Formula & System & Functional & Remark & Quadrupole coupling C_Q of ¹¹⁵In [MHz] & Field-gradient asymmetry η \\
\hline
amorphous InGaZnO4 (cooled at 270 K/ps) & In atom (with a share of the trapped electrons; neighbours O at 2.07, 2.17 and 2.43 Å; nearest metal Zn at 2.87 Å; 2.94 Å from the defect) at an O vacancy holding one H (charge -1; as H on metal; the missing O was bonded to 1 In, 1 Ga and 2 Zn; nearest metals Ga at 1.9 Å, Zn at 2.4 Å, Zn at 2.5 Å, In at 2.9 Å and Ga at 3.4 Å) & HSE06 on r2SCAN geometries & such values missed their lab check, which had only other elements; a learned potential made the glass; it may ionize in a larger cell; metals trap two of the electrons, and in HSE06 such forms are almost never as stable as charge +1 & -462 & 0.81 \\